Computed values

| Crystal | System | Functional | μ of the departing fragment within its integration spheres at 128.03 fs [μ_B] | μ of the departing fragment within its integration spheres at 161.03 fs [μ_B] | μ of the departing fragment within its integration spheres at 201.88 fs [μ_B] | μ of the departing fragment within its integration spheres at 247.37 fs [μ_B] |
|---|---|---|---|---|---|---|
| rearranged form of bare monoclinic HfO2(001), then modified (O replaced by S: 2.8 per nm²) | recoil ejection of HfS from the surface, kick along the outward normal to the group HfS as a whole with ligands that it shared with its neighbours, which has 4 Hf-O, 1 Hf-S and 1 S-Hf bonds to the surface and whose Hf lies 1.16 Å below the highest atom, 1.06 nm² cell at 0 K, one trajectory after a recoil of 18.43 eV, the departing fragment being the kicked atoms with any ligands that hung on them, less any that have broken away | r2SCAN molecular dynamics | 0.00 | 0.00 | 0.00 | 0.00 |